HSE gives Bi_Si-Se_Si in diamond cubic silicon (charge 0, spin 1/2, about C3v symmetry, nucleus: Se with 3 Si at 2.42 to 2.44 Å and 1 Bi at 3.16 Å, part of the defect, 2.42 Å from the atom with the most spin) (remark: probably depends on the cell's size; the isotropic part lacks core polarization; in a test radical the isotropic part was over 25% off the all-electron value) an isotropic ⁷⁷Se hyperfine coupling a of 871 MHz and an axial ⁷⁷Se hyperfine coupling b (A∥ = a + 2b) of 22.3 MHz.